| compound | space group | functional | remark | result | lab value |
|---|---|---|---|---|---|
| cubic InAs(110)/cubic CdSe(110) stack | - | r2SCAN+rVV10 | - | ΔEv (InAs relative to CdSe) 0.70 eV | - |
| tetragonal Ba2ZnN2(001)/trigonal Se(10-10) stack | - | r2SCAN+rVV10 with HSE06 band edges | - | ΔEv (Ba2ZnN2 relative to Se) 0.41 eV; ΔEc (Ba2ZnN2 relative to Se) 0.02 eV | - |
| P4/mbm RbAlF4(100) on P-3m1 HfS2(0001) | - | r2SCAN+rVV10 with HSE06 band edges | - | ΔEv (RbAlF4 relative to HfS2) -2.71 eV; ΔEc (RbAlF4 relative to HfS2) 5.10 eV | - |
| PbTe | Fm-3m, cubic | HSE | - | theoretical energy gap including spin-orbit interaction 0.38 eV | band gap 0.29 eV (cubic, 300 K) |
| Mo(110) on CaF2(110) (fluorite structure) | - | r2SCAN+rVV10 | this method failed a lab check: a work of adhesion's change between two substrates | interfacial cleavage energy 0.68 J/m^2; work of adhesion (capped at twice the metal surface energy) 0.68 J/m^2; wetting angle θ 143 deg | - |
| monolayer BiOCl on Pt(111) | - | r2SCAN+rVV10 with HSE06 band edges | this method failed a lab check: a barrier's change between two contacts, against spectra | EF − Ev at the interface 2.979 eV | - |
| film of Au3In on diamond(110) | - | r2SCAN with HSE06 band edges | this method failed its lab check | Ec − EF at the interface 3.82 eV; EF − Ev at the interface 1.48 eV | - |
| film of TiAl on AlGaSb2(110) | - | r²SCAN | - | interfacial energy 0.94 J/m^2 | - |
| oP10-CrB4(100) with a TaN(10-11) (P-6m2) overlayer | - | r2SCAN+rVV10 | - | work of separation (WoS) 4.96 J/m^2; shortest interatomic distance across the interface 1.68 Å; work function of TaN minus that of CrB4 -0.20 eV | - |
| rutile-type CoF2(100) with a cubic CuCl(110) overlayer | - | r2SCAN+rVV10 | - | work of separation (WoS) 0.22 J/m^2; shortest interatomic distance across the interface 2.32 Å; dipole-induced potential shift at the interface -0.22 eV | - |
| Pd(111) deposited on TeO2(100) (paratellurite structure) | - | r2SCAN+rVV10 | this method failed its lab check | interfacial cleavage energy 1.03 J/m^2; work of adhesion (capped at twice the metal surface energy) 1.03 J/m^2; wetting angle θ 117 deg | - |
| LaSi2 on CdTe(001) | - | r2SCAN with HSE06 band edges | this method failed a lab check: a barrier's change between two contacts on one III–V crystal; this method failed a lab check: a barrier's change between two nitrides or other such compounds on Si or Ge | Ec − EF at the interface 0.00 eV; EF − Ev at the interface 1.24 eV | - |
| face-centered cubic Pd(110) contact to cubic GaP(110) | - | r2SCAN+rVV10 with HSE06 band edges | this method failed a lab check: a barrier's change between two metals on one substrate | Ec − EF at the interface 1.38 eV; EF − Ev at the interface 0.84 eV | Pd on GaP: Schottky barrier for electrons 1.35 eV (300 K, 22-32 Å Pd interlayer under Au, average of three near-ideal diodes, photoemission and C-V) |
| P63/m Nb3Se4(10-10) on F-43m GaAs(110) | - | r2SCAN+rVV10 with HSE06 band edges | this method failed a lab check: a barrier's change between two metals on one substrate | Ec − EF at the interface 1.03 eV; EF − Ev at the interface 0.28 eV | - |
| cubic ZnTe(110) with an orthorhombic Ni2Si(001) overlayer | - | r2SCAN+rVV10 | - | shortest interatomic distance across the interface 2.40 Å; dipole-induced potential shift at the interface 0.25 eV | - |
| monolayer WS2 on Tl(0001) | - | r2SCAN+rVV10 with HSE06 band edges | this method failed a lab check: a barrier's change between two contacts, against spectra | Ec − EF at the interface 0.283 eV; EF − Ev at the interface 1.783 eV | - |